Calculated properties

ωB97M(2)//PBE0-D3(BJ) gives the gas-phase reaction GeHEt3 → GeEt3 + H a bond strength as the dissociation enthalpy at T = 298 K of 359.4 kJ mol⁻¹.
CCSD(T)//PBE0-D3(BJ) gives the gas-phase reaction Zr(NMe2)3(OtBu) → Zr(NMe2)2(OtBu) + NMe2 (remark: not checked against measurements) a bond strength as the dissociation enthalpy at T = 298 K of 369.8 kJ mol⁻¹.
PBE0-D3(BJ) gives the gas-phase reaction YCp2(OH) → YCp2 + OH (remark: not checked against measurements) a bond strength as the dissociation enthalpy at T = 298 K of 511.5 kJ mol⁻¹ and a reaction entropy ΔSr (298 K, 1 bar) of 137 J/(mol K).
r2SCAN-D4//PBE0-D3(BJ) gives the gas-phase reaction ZrCl(OH)3 → ZrCl(OH)2 + OH (remark: not checked against measurements) a bond strength as the dissociation enthalpy at T = 298 K of 511.0 kJ mol⁻¹.
PBE0-D3(BJ) gives the gas-phase reaction Zr(NMe2)4(SMe2) → Zr(NMe2)4 + Me2S (remark: not checked against measurements) a bond strength as the dissociation enthalpy at T = 298 K of 41.1 kJ mol⁻¹ and a reaction entropy ΔSr (298 K, 1 bar) of 178 J/(mol K).
r2SCAN-D4//PBE0-D3(BJ) predicts that the gas-phase reaction InMe3(thf) → InMe3 + THF (thf: tetrahydrofuran) (remark: this method missed its lab check) has a bond strength as the dissociation enthalpy at T = 298 K of 55.7 kJ mol⁻¹.
CCSD(T)//PBE0-D3(BJ) predicts that the gas-phase reaction Sn(NMe2)2 → Sn(NMe2) + NMe2 (remark: not checked against measurements) has a bond strength as the dissociation enthalpy at T = 298 K of 252.1 kJ mol⁻¹.
ωB97M-V//PBE0-D3(BJ) predicts that the gas-phase reaction InH(NMe2)2 → In(NMe2)2 + H (remark: not checked against measurements) has a bond strength as the dissociation enthalpy at T = 298 K of 300.2 kJ mol⁻¹, a G(products) − G(reactants) at 298 K and 1 bar of 267 kJ mol⁻¹, a G(products) − G(reactants) at 500 K and 1 bar of 243 kJ mol⁻¹ and a G(products) − G(reactants) at 700 K and 1 bar of 219 kJ mol⁻¹.
PBE0-D3(BJ) predicts that the gas-phase reaction Hf(CH2SiMe3)Cl3 → HfCl3 + CH2SiMe3 (remark: not checked against measurements) has a bond strength as the dissociation enthalpy at T = 298 K of 332.0 kJ mol⁻¹ and a reaction entropy ΔSr (298 K, 1 bar) of 193 J/(mol K).
r2SCAN-D4//PBE0-D3(BJ) gives the gas-phase reaction Si(SiH3)(NMe2)3 → Si(NMe2)3 + SiH3 a bond strength as the dissociation enthalpy at T = 298 K of 295.9 kJ mol⁻¹.
ωB97M-V//PBE0-D3(BJ) gives the gas-phase reaction BH2(OH) → BH2 + OH (remark: not checked against measurements) a bond strength as the dissociation enthalpy at T = 298 K of 638.4 kJ mol⁻¹, a G(products) − G(reactants) at 298 K and 1 bar of 595 kJ mol⁻¹, a G(products) − G(reactants) at 500 K and 1 bar of 564 kJ mol⁻¹ and a G(products) − G(reactants) at 700 K and 1 bar of 532 kJ mol⁻¹.
PBE0-D3(BJ) gives the gas-phase reaction CH3Br → CH2Br + H a bond strength as the dissociation enthalpy at T = 298 K of 405.8 kJ mol⁻¹ and a reaction entropy ΔSr (298 K, 1 bar) of 130 J/(mol K).
r2SCAN-D4//PBE0-D3(BJ) predicts that the gas-phase reaction Ti(iPr)4 → Ti(iPr)3 + iPr has a bond strength as the dissociation enthalpy at T = 298 K of 228.9 kJ mol⁻¹.
ωB97M-V//PBE0-D3(BJ) predicts that the gas-phase reaction ReBr → Re + Br (remark: a ground state's spin is unsure) has a bond strength as the dissociation enthalpy at T = 298 K of 232.9 kJ mol⁻¹, a G(products) − G(reactants) at 298 K and 1 bar of 206 kJ mol⁻¹, a G(products) − G(reactants) at 500 K and 1 bar of 188 kJ mol⁻¹ and a G(products) − G(reactants) at 700 K and 1 bar of 170 kJ mol⁻¹.
ωB97M(2)//PBE0-D3(BJ) predicts that the gas-phase reaction MnF2 → MnF + F has a bond strength as the dissociation enthalpy at T = 298 K of 532.4 kJ mol⁻¹.
ωB97M(2)//PBE0-D3(BJ) gives the gas-phase reaction Ir(MeCp)(cod) → Ir(cod) + MeCp (cod: 1,5-cyclooctadiene) (remark: not checked against measurements; far from the other functionals) a bond strength as the dissociation enthalpy at T = 298 K of 512.2 kJ mol⁻¹.
ωB97M-V//PBE0-D3(BJ) predicts that the gas-phase reaction Si(NMe2)2(OiPr)2 → Si(NMe2)2(OiPr) + OiPr (remark: not checked against measurements) has a bond strength as the dissociation enthalpy at T = 298 K of 527.7 kJ mol⁻¹, a G(products) − G(reactants) at 298 K and 1 bar of 465 kJ mol⁻¹, a G(products) − G(reactants) at 500 K and 1 bar of 420 kJ mol⁻¹ and a G(products) − G(reactants) at 700 K and 1 bar of 375 kJ mol⁻¹.
CCSD(T)//PBE0-D3(BJ) gives the gas-phase reaction ZrMe2 → ZrMe + Me (remark: not checked against measurements; a ground state's spin is unsure) a bond strength as the dissociation enthalpy at T = 298 K of 282.1 kJ mol⁻¹.
ωB97M(2)//PBE0-D3(BJ) gives the gas-phase reaction Zr(OMe)4(PMe3) → Zr(OMe)4 + PMe3 (remark: not checked against measurements) a bond strength as the dissociation enthalpy at T = 298 K of 43.1 kJ mol⁻¹.
ωB97M-V//PBE0-D3(BJ) gives the gas-phase reaction SnCl2(OH)2 → SnCl(OH)2 + Cl a bond strength as the dissociation enthalpy at T = 298 K of 358.9 kJ mol⁻¹, a G(products) − G(reactants) at 298 K and 1 bar of 319 kJ mol⁻¹, a G(products) − G(reactants) at 500 K and 1 bar of 292 kJ mol⁻¹ and a G(products) − G(reactants) at 700 K and 1 bar of 264 kJ mol⁻¹.
ωB97M(2)//PBE0-D3(BJ) predicts that the gas-phase reaction CoCp(CO)(NMe3) → CoCp(NMe3) + CO (remark: this method missed its lab check; a ground state's spin is unsure) has a bond strength as the dissociation enthalpy at T = 298 K of 129.5 kJ mol⁻¹.
ωB97M(2)//PBE0-D3(BJ) gives the gas-phase reaction W(NtBu)2Et2 → W(NtBu)2Et + Et a bond strength as the dissociation enthalpy at T = 298 K of 320.9 kJ mol⁻¹.
ωB97M-V//PBE0-D3(BJ) predicts that the gas-phase reaction AuMe3(thf) → AuMe3 + THF (thf: tetrahydrofuran) (remark: this method missed its lab check) has a bond strength as the dissociation enthalpy at T = 298 K of 81.9 kJ mol⁻¹, a G(products) − G(reactants) at 298 K and 1 bar of 31 kJ mol⁻¹, a G(products) − G(reactants) at 500 K and 1 bar of -4 kJ mol⁻¹ and a G(products) − G(reactants) at 700 K and 1 bar of -39 kJ mol⁻¹.
ωB97M(2)//PBE0-D3(BJ) gives the gas-phase reaction Al(NiPr2)3 → Al(NiPr2)2 + NiPr2 (remark: not checked against measurements) a bond strength as the dissociation enthalpy at T = 298 K of 368.3 kJ mol⁻¹.